Q: What does r²SCAN give for a defect pair of a magnesium-for-hafnium substitution and a titanium-for-hafnium substitution (Mg_{Hf}–Ti_{Hf}) in baddeleyite-type HfO2 (net magnetization 1 μB (q = -1), 0 μB (q = -2)) (remark: one charge is never the lowest (negative U); such energies were too low in their lab check)?
A: The vertical PL energy, conduction band electron captured by the defect at q = -1 is 3.16 eV.

Task: estimate the r²SCAN result for a defect pair of a vacancy on the oxygen sublattice and a vacancy on the oxygen sublattice (V_{O}–V_{O}) in α-quartz SiO2 (μ_tot(q = +1) = 1 μB, μ_tot(q = 0) = 0 μB, q = 0 in a metastable atomic configuration) (remark: one charge is never the lowest (negative U); such energies were too low in their lab check).
Answer: vertical PL energy, conduction band electron captured by the defect at q = +1 0.98 eV, E_opt (vertical), electron photoionization to the conduction band from charge 0 3.51 eV, vertical luminescence energy for valence-band hole capture, initial defect charge 0 3.10 eV and E_abs for hole photoemission to the valence band from q = +1 (vertical) 5.63 eV